amorphous InGaZnO$_4$, O atom (bonded to 2 Ga and 1 Zn; 3.65 Å from the defect) at an O vacancy (charge 0; the missing O was bonded to 1 In and 2 Zn; nearest metals Zn at 1.9 Å, In at 1.9 Å, Zn at 2.3 Å, Ga at 2.8 Å and Ga at 3.0 Å); r2SCAN (remark: such values missed their lab check; a learned potential made the glass); ¹⁷O quadrupole coupling constant (C_Q): 6.15 MHz; η$_Q$: 0.32